C₅Hf₆ (C2/m, monoclinic) by r2SCAN => magnetic moment per atom 0.00 μB/atom